pyrite-type ZnSe2 | DD-RSH-CAM with spin-orbit coupling | theoretical band gap: 1.8 eV
Ba2PrSbO6 (R-3) | PBEsol | energy to promote an f electron to empty band states (Hubbard-I limit): 5.1 eV
AgVTeO6 (P-31c) | HSE06 | theoretical band gap: 1.1 eV
Ba2Y(BO3)2Cl (P21/m), (001) surface | r2SCAN | VBM depth below vacuum: 4.9 eV
LiAg3Au3 (Cmmm) | r2SCAN | density: 13.03 g cm⁻³ | decomposition energy (negative if stable): 9 meV per atom | E_coh: 3.13 eV/atom | Fermi-level density of states: 0.25 per eV per atom
Y2O2(O2) (C2/m) | r2SCAN+rVV10 | magnetic moment per atom: 0.0 μB per atom
CsTaN2 (I-42d) | the study of doping limits (r2SCAN, against HSE06's band edges) | n-type doping limit below the CBM: 0.15 eV
Ca2In2O5 (Ima2) | r2SCAN | clamped-ion permittivity ε_∞ computed with the r2SCAN functional: 3.91
GdNiGe3 (Cmmm) | r2SCAN | maximum on-site magnetic moment: 7.10 μB | net magnetization: 0.00 T | abs((N_↑ − N_↓)/(N_↑ + N_↓)) at E_F: 0.00 % | energy of the lowest non-ferromagnetic order relative to the ferromagnetic state: -8 meV per magnetic atom
TlCuTe2 (I-42d) | HSE06 | magnetic moment per atom: 0.0 μB per atom
La2IrPd3Ge4 (P4mm), (112) surface plane | r2SCAN | γ_surf: 1.1 J m⁻²
CdZn4Te4Se (Imm2) | a fit to the RPA's screening (on r2SCAN's bands) | screening wavenumber: 1.17 Å⁻¹
Zn2ScSbO6 (R3) | HSE06 | theoretical direct band gap: 4.53 eV | theoretical band gap including spin-orbit coupling: 4.52 eV
DyCrO4 zircon | HSE06 | formation energy from the elements: -2.6 eV/atom
Tb3AlC (Pm-3m), (100) surface | r2SCAN | γ_surf: 1.2 J m⁻²
Ba3IrO6 (C2/m) | r2SCAN | formation energy from the elements: -2.2 eV/atom